Simulation summary

crystal	space group	method	compression modulus [GPa]
Ni₂AgAl₃	P4/mmm	PBEsol	144
Hf₃TaN	Pm3̄m	MACE-MPA-0 (machine-learned potential)	175